Computed values

According to r2SCAN+D4, As₆IrLi₃ in R3̄c, rhombohedral has a density of 5.65 g/cm³, an energy above competing phases of 245 meV/atom and a states at Fermi level of 0.04 per eV per atom.

According to DFT-PBEsol, LiRh₂Sn in Fm3̄m, cubic has a density of 9.63 g/cm³ and a states at Fermi level of 0.31 per eV per atom.

At the DFT (r2SCAN) level, Li₂PPt in R3m, rhombohedral shows a density of 6.79 g/cm³, an energy above competing phases of -30 meV/atom, a cohesive energy of 3.87 eV/atom and a states at Fermi level of 0.27 per eV per atom.

According to DFT (r2SCAN), BS₃Tl₃ in P2₁/m, monoclinic has a density of 6.56 g/cm³, an energy above competing phases of -17 meV/atom and a cohesive energy of 3.56 eV/atom.

According to DFT (r2SCAN), Bi₂CdMg₂Pd₅ in R3m, rhombohedral has a density of 10.23 g/cm³, a cohesive energy of 3.40 eV/atom and a states at Fermi level of 0.323 per eV per atom.

At the DFT (r2SCAN) level, SmNbO4 in C2/c shows a density of 6.57 g/cm³ and an energy above competing phases of -125 meV/atom.

At the r2SCAN+rVV10 level, BKO₇P₂ in P1̄, triclinic shows a density of 2.43 g/cm³, an energy above competing phases of 25 meV/atom and a cohesive energy of 5.59 eV/atom.

According to DFT (r2SCAN), BaGa in Cmcm, orthorhombic has a density of 4.89 g/cm³, a cohesive energy of 2.88 eV/atom and a states at Fermi level of 0.831 per eV per atom.